Calculated properties

At the GGA-PBEsol level, the Co-Fe-Tl compound Co₂FeTl (space group Fm3̄m) shows an average electron speed at the Fermi level of 5.080 10⁵ m/s and a maximum local spin moment of 2.804 μ_B.
At the r²SCAN+rVV10 level, GaAl₂SbAs₂ (space group P3m1) (remark: doubtful: the gap is so narrow that the bands may be inverted) shows an electron effective mass m* of 0.07 m₀.
At the Stillinger-Weber (force field) level, Zn2SeTe (space group P3m1) shows a V/N of 26 A^3/atom.
At the GGA-PBE level, A15 Ti3Ir (space group Pm-3n) shows an average DOS within approximately ±0.2 eV of the Fermi level of 1.395 states/eV per atom.